Compound & Symmetry & Functional & Position of the reflectivity dip [nm] & Reflectivity at the dip [%] \\
\hline
Ir2GeSi & P21/m & r²SCAN & 680 & 35 \\